Calculated properties

| compound | case | method | remark | shortest distance from the molecule's Mo to the surface's Ru [Å] | shortest distance from the molecule's O to the surface's Ru [Å] | shortest distance from the molecule's C to the surface's Ru [Å] | elongation of the molecule's most stretched Mo-O bond on adsorption [%] | net Bader charge of the adsorbed molecule [e] |
|---|---|---|---|---|---|---|---|---|
| bare Ru(0001) surface | bis(acetylacetonato)dioxomolybdenum adsorbed, 1.57 nm² surface unit cell | r2SCAN+rVV10 | a bond of the adsorbed molecule is much longer than in the gas | 2.72 | 2.01 | 2.22 | 21 | -1.15 |